When the reaction MoH2Cp2* → MoH2(cyclo[CCHCHCHCH])(Cp)* + H* on Mo(321) precovered with 6.6 CO per nm² (1.67 nm² cell) is calculated with rev-vdW-DF2 (remark: this method missed its lab check on clean surfaces' barriers; the barrier may be too low, as DFT didn't follow the whole path; DFT didn't follow the whole path), the apparent activation energy relative to the gas-phase reactant is -3.09 eV. When the reaction Ru(Me-amd)2(CO)2* → Ru(Me-amd)(CO)2* + Me-amd* on Ru(10-15) precovered with 5.9 Si per nm² (1.69 nm² cell, Me-amd: N,N'-dimethylacetamidinate) is calculated with r2SCAN+rVV10//rev-vdW-DF2 (remark: the same calculation in rev-vdW-DF2 missed its lab check on clean surfaces' barriers), the apparent activation energy relative to the gas-phase reactant is -3.53 eV and the transition-state energy relative to that on the clean surface, both referenced to the gas phase is 2.80 eV. We ran RPBE//rev-vdW-DF2 on the reaction Ir(acac)(CO)2* → Ir(acac)(CO)* + CO* on Ir(211) precovered with 7.7 NH per nm² (1.82 nm² cell, acac: acetylacetonate) (remark: the barrier may be far too high, as the path may not begin at the reactant's lowest pose; the surface itself rearranges; the layer rearranges into a higher form than its reference, and a lower one may exist) and found that its apparent activation energy relative to the gas-phase reactant is 1.54 eV and its transition-state energy relative to that on the clean surface, both referenced to the gas phase is 3.53 eV. When the loss of one Cl atom from adsorbed RhCl(CO)2 to the Rh(211) surface, leaving Rh(CO)2* and Cl*, at an oxygen precoverage of 7.5 atoms per nm² (1.07 nm² of surface per periodic cell) is calculated with optB88-vdW//rev-vdW-DF2 (remark: the same calculation in rev-vdW-DF2 missed its lab check on clean surfaces' barriers; the barrier may be too high, as the path starts above the reactants' lowest state; the layer rearranges into a higher form than its reference, and a lower one may exist), the apparent activation energy relative to the gas-phase reactant is -2.42 eV.